Calculated properties

CoNi3Si8 (No. 65); DFT (LDA); near-Fermi-level density of states (DOS, window half-width ≈ 0.4 eV) 0.216 states/eV per atom
rock-salt LaAs; DFT-PBEsol; near-Fermi-level density of states (DOS, window half-width ≈ 0.4 eV) 0.171 states/eV per atom
Re2Al (No. 139), neutral vacant Re site (VRe), simulation box of 27 atoms; DFT-PBEsol; near-Fermi-level density of states (DOS, window half-width ≈ 0.4 eV) 0.478 states/eV per atom
L12 TaAl3; DFT (LDA); near-Fermi-level density of states (DOS, window half-width ≈ 0.4 eV) 0.566 states/eV per atom